First-principles data

* Pd3Ir in C2/c, in the Pd3Ni lattice: DFT-r2SCAN mean density of states in a window of roughly ±0.2 eV centred on EF 1.321 states/eV per atom
* Ca2ZrTiO6 in I4/m, in the Sr2ZrTiO6 lattice: DFT-PBEsol calculated direct band gap 2.830 eV
* Na2FeO3 in Cmc21: PBE0 magnetization M 0.0 Bohr magnetons per atom
* TiMoCo6 in P-6m2, -1.2% (0001) biaxial strain: DFT (LDA) mean density of states in a window of roughly ±0.2 eV centred on EF 0.970 states/eV per atom